{"formula": "cubic MnRu", "sg": "Pm3̄m", "xc": "HSE12", "remark": "doubtful", "calculated band gap [eV]": 0.00}
{"formula": "orthorhombic Sc₆Co₂Ru₃", "sg": "Immm", "xc": "SOGGA", "volume [Å³ per atom]": 16.6}
{"formula": "orthorhombic PtAu₂Ag₄", "sg": "Cmmm", "xc": "MS1", "density of states within about 0.2 eV of the Fermi level [states/eV per atom]": 0.302}
{"formula": "triclinic C₁₀H₈Br₂Cl₂Sb₂Pt", "sg": "P1̄", "xc": "r²SCAN+D3(BJ)", "density [g/cm³]": 3.647, "mean distance to the nearest neighbour [Å]": 1.400, "lattice constant a [Å]": 3.951, "lattice constant b [Å]": 8.614, "lattice constant c [Å]": 10.75, "mean distance from the Sb site to its 2 nearest neighbours [Å]": 2.039}
{"formula": "rhombohedral CoPtPd₅", "sg": "R3m", "xc": "r²SCAN", "net moment [μB per atom]": 0.56}
{"formula": "tetragonal WSiSe", "sg": "P4/nmm", "xc": "mBEEF", "calculated band gap [eV]": 0.00}
{"formula": "hexagonal Pd₂Sn", "sg": "P6₃/mmc", "xc": "r²SCAN", "lattice constant a [Å]": 4.535, "lattice constant c [Å]": 5.668, "density [g/cm³]": 10.91, "mean distance to the nearest neighbour [Å]": 2.690, "lab value": "Pd2Sn (paolovite, Pnma): density 11.08 g/cm³ (calculated from cell, X-ray)"}
{"formula": "hexagonal CaCdPH", "sg": "P6₃mc", "xc": "DD-RSH-CAM", "calculated smallest direct gap [eV]": 2.382}
{"formula": "Sn3Ge4Si3", "sg": "Imm2", "xc": "PET-OMAD-S (machine-learned potential)", "volume [Å³ per atom]": 25.2}
{"formula": "cubic ZnCuAl₄O₈", "sg": "F4̄3m", "xc": "PBEsol+U", "density of states within about 0.4 eV of the Fermi level [states/eV per atom]": 0.208, "spin polarisation near the Fermi level [%]": -95.23, "largest spin moment on one atom [μB]": 0.546}
{"formula": "tetragonal Co₉ZnGa₂", "sg": "P4/mmm", "case": "P = 12 GPa", "xc": "PBEsol", "volume [Å³ per atom]": 10.5}
{"formula": "tetragonal Ba₂TiNbO₆", "sg": "P4/mmm", "xc": "SevenNet-l3i5 (machine-learned potential)", "energy of formation [eV per atom]": -2.93}